Computed values

compound; space group; theory; result
AcNiReO₆; P312; HSE06; "calculated direct gap Eg^dir 2.37 eV; calculated band gap in the presence of spin-orbit coupling 2.29 eV"
Ca2Ni4ZnGe3; P-4m2; r²SCAN; "CIE 1976 lightness 80; a* (CIELAB colour) 2; CIELAB yellow-blue coordinate b* 6; chroma in the CIE L*a*b* colour space 6"